DFT results

DFT (r2SCAN) gives an In atom (bonded to 6 O at 2.09 to 2.39 Å) (the lower in coupling of 2 such) in amorphous indium gallium oxide with an atomic In:Ga ratio of 3:1 (melt-quench model no. 2, without defects) (remark: such values missed their lab check, which had only other elements; a learned potential made the glass) a quadrupole coupling C_Q of ¹¹⁵In of -222 MHz and a field-gradient asymmetry η of 0.32.

LAK on r²SCAN geometries gives an In atom (bonded to 5 O; to 6 O without the defect; 2.56 Å from the defect) at interstitial H (charge +1; as a hydroxyl; nearest metals Ga at 2.4 Å, In at 2.6 Å, In at 2.6 Å, In at 2.9 Å and Ga at 3.2 Å) in amorphous In-Ga-Zn-O (In:Ga:Zn = 4:1:1) (remark: such values missed their lab check, which had only other elements; a learned potential made the glass) a quadrupole coupling C_Q of ¹¹⁵In of -130 MHz.